Computed values

formula, case, theory, remark, result
amorphous In-Ga-Zn-O (In:Ga:Zn = 3:2:1), metal atom (of those within 4 Å) whose 1s level changes most at an O vacancy (charge +2), r2SCAN ΔSCF, not checked against measurements; a learned potential made the glass; some sites aren't minima in HSE06; some sites include a lasting rearrangement of the glass, site-to-site variation (1σ) in the In 3d core-level shift across the 18 sites where the atom in question is In 0.17 eV
amorphous In-Ga-Zn-O (In:Ga:Zn = 4:1:1), nearest metal to an H on metal at an O vacancy holding two H (charge +2), r2SCAN ΔSCF, not checked against measurements; a learned potential made the glass; some sites aren't minima in HSE06; some sites include a lasting rearrangement of the glass, site-to-site variation (1σ) in the In 3d core-level shift across the 6 sites where the atom in question is In 0.18 eV
amorphous In-Ga-Zn-O (In:Ga:Zn = 4:2:3), metal with a share of the trapped electrons at interstitial H (charge -1; with two electrons trapped on metals), LAK ΔSCF on r2SCAN geometries, not checked against measurements; a learned potential made the glass; most sites may ionize in a larger cell; some sites include a lasting rearrangement of the glass; most sites are probably less stable than at charge +1, site-to-site variation (1σ) in the In 3d core-level shift across the 30 sites where the atom in question is In 0.29 eV
"indium zinc oxide (amorphous, 1 In per 3 Zn)", metal with a share of the trapped electrons at an O vacancy holding one H (charge -1; with two electrons trapped on metals), HSE06 ΔSCF on r2SCAN geometries, not checked against measurements; a learned potential made the glass; most sites may ionize in a larger cell; some sites aren't minima in HSE06; some sites include a lasting rearrangement of the glass; most sites are probably less stable than at charge +1, site-to-site variation (1σ) in the In 3d core-level shift across the 21 sites where the atom in question is In 0.23 eV; site-to-site variation (1σ) in the Zn 2p core-level shift across the 25 sites where the atom in question is Zn 0.24 eV
"indium zinc oxide (amorphous, 2 In per 1 Zn)", nearest metal to an H on metal at an O vacancy holding one H (charge -1; with two electrons trapped on metals), HSE06 ΔSCF on r2SCAN geometries, not checked against measurements; a learned potential made the glass; most sites may ionize in a larger cell; some sites aren't minima in HSE06; some sites include a lasting rearrangement of the glass; most sites are probably less stable than at charge +1, site-to-site variation (1σ) in the In 3d core-level shift across the 12 sites where the atom in question is In 0.21 eV; site-to-site variation (1σ) in the Zn 2p core-level shift across the 8 sites where the atom in question is Zn 0.13 eV
amorphous In-Ga-Zn oxide (In:Ga:Zn = 5:1:3), nearest metal to an H on metal at an O vacancy holding one H (charge -1; with two electrons trapped on metals), r2SCAN ΔSCF, not checked against measurements; a learned potential made the glass; most sites may ionize in a larger cell; most sites are probably less stable than at charge +1, site-to-site variation (1σ) in the In 3d core-level shift across the 5 sites where the atom in question is In 0.22 eV; site-to-site variation (1σ) in the Zn 2p core-level shift across the 10 sites where the atom in question is Zn 0.40 eV
amorphous In-Ga-Zn-O (In:Ga:Zn = 10:1:1), metal with a share of the trapped electrons at interstitial H (charge -1; with two electrons trapped on metals), HSE06 ΔSCF on r2SCAN geometries, not checked against measurements; a learned potential made the glass; most sites may ionize in a larger cell; some sites aren't minima in HSE06; most sites include a lasting rearrangement of the glass; most sites are probably less stable than at charge +1, site-to-site variation (1σ) in the In 3d core-level shift across the 43 sites where the atom in question is In 0.24 eV